{"compound": "tetragonal LiIn3", "space_group": "I4/mmm, #139", "method": "WC", "calculated band gap [eV]": 0.00}
{"compound": "rhombohedral MnFe2Zn4", "space_group": "R-3m, #166", "method": "MACE-MPA-0 (machine-learned potential)", "bulk modulus [GPa]": 99}